Simulation summary

Task: estimate the transition-state theory on PBEsol with r²SCAN+rVV10's prefactor result for an isolated Mo adatom on Cu(111) covered with 0.25 ML of S (remark: not checked against measurements; the added element's arrangement is assumed).
Answer: Γ_hop per path in the easiest direction at 25 °C 2.5e-15 s⁻¹, Γ_hop per path in the easiest direction at 100 °C 9.2e-10 s⁻¹, Γ_hop per path in the easiest direction at 250 °C 0.0021 s⁻¹ and Γ_hop per path in the easiest direction at 400 °C 7.0 s⁻¹

Task: estimate the transition-state theory on PBEsol with r²SCAN+rVV10's prefactor result for a single W adatom on one layer of pseudomorphic Au on Ru(0001) (remark: not checked against measurements; the adatom is metastable, as it's lower once it enters or rearranges the surface; functionals disagree on its spin; the added element's arrangement is assumed).
Answer: Γ_hop per path in the easiest direction at 25 °C 8.2e+09 s⁻¹, Γ_hop per path in the easiest direction at 100 °C 2.6e+10 s⁻¹ and Γ_hop per path in the easiest direction at 250 °C 9.4e+10 s⁻¹

Q: What does transition-state theory on RPBE with r²SCAN+rVV10's prefactor give for an individual W ad-atom on W(110) whose topmost layer has one in four atoms replaced by Ti (remark: not checked against measurements; the added element's arrangement is assumed)?
A: The Γ_hop per path in the easiest direction at 25 °C is 1e-14 s⁻¹, the Γ_hop per path in the easiest direction at 100 °C is 2e-09 s⁻¹, the Γ_hop per path in the easiest direction at 250 °C is 0.0022 s⁻¹ and the Γ_hop per path in the easiest direction at 400 °C is 5.0 s⁻¹.

Q: What does transition-state theory on RPBE with r²SCAN+rVV10's prefactor give for an individual Ir ad-atom on Ir(111) whose topmost layer has one in four atoms replaced by Pt (remark: not checked against measurements; the added element's arrangement is assumed)?
A: The Γ_hop per path in the easiest direction at 25 °C is 0.0043 s⁻¹, the Γ_hop per path in the easiest direction at 100 °C is 4.1 s⁻¹, the Γ_hop per path in the easiest direction at 250 °C is 9900 s⁻¹ and the Γ_hop per path in the easiest direction at 400 °C is 750000 s⁻¹.